PBEsol run on trigonal Au3Cd2 (#164) finished: formation energy per atom = -0.1 eV/atom
LDA run on monoclinic InGa5N3Sb3 (#8) finished: mean atomic volume = 19 Å³ per atom